Calculated properties

magnesium mercury tin oxide (MgHgSn2O6) [R3] / DFT (PBEsol) / mean electron mass 0.20 m_e
tin mercury sulfide (SnHg3S4) [P-43m] / BLYP (remark: doubtful) / mean electronic relative permittivity 10.51 / long-wavelength refractive index (mean over directions) 3.241
titanium tin sulfide (TiSn3S8) [R-3m], +2% equibiaxial strain in (11-20) / MACE-MPA-0 (machine-learned potential) / energy relative to the unstrained cell 5.189 meV/atom / mean in-plane stress, positive in tension 1.717 GPa
Mo2Mn intermetallic [I4/mmm], keeping the Nb2Mn lattice / r2SCAN+SOC / net moment 0.9 μB/atom
lead zinc tungsten oxide (Pb2ZnWO6) [Fm-3m] / r2SCAN meta-GGA / energy of formation -1.8 eV/atom
LiLaNiSi [F-43m] / B3LYP (remark: without LO-TO splitting) / top optical phonon 304 cm-1
Mn2Fe3Ga4 intermetallic [P-3m1], under an applied pressure of 12 GPa / rVV10 / net moment 1.1 μB/atom
Al6BAs7 [R3m] / DFT (PBEsol) / energy of formation -0.3 eV/atom
Sc8SnSi3N2 [Amm2] / PET-OMat-S (machine-learned potential) / lowest optical phonon at the zone centre (negative if imaginary) 96.42 cm⁻¹
Sr3In2Cu2O5Se2 [I4/mmm] / DFT (PBEsol) / energy of formation -1.7 eV/atom
Zr3Ni4Ge2Si2 [Immm], +3% equibiaxial strain in (010) / DFT (PBEsol) / density of states within about 0.4 eV of the Fermi level 0.440 states/eV per atom / energy relative to the unstrained cell 25.75 meV/atom / mean in-plane stress, positive in tension 8.956 GPa
PtC2O4 [P2_1/c] / HSE06 hybrid DFT / computed band gap 2.7 eV